DFT results

orthorhombic Co2RhMgC (Pmmm), substitutional lithium on the magnesium site, 1 in 6 | r²SCAN | unit-cell edge length a: 3.789 Å | lattice constant b: 3.791 Å | unit-cell edge length c: 4.014 Å | average bond length at the dopant site (12 nearest neighbors): 2.728 Å | per-atom volume change ΔV/V0: -0.944 %
NbAuAl (P-6m2), (11-20) surface, 10.9 Å film | MS-B86bl (remark: doubtful: the smearing may have much effect on the result) | work function φ: 4.47 eV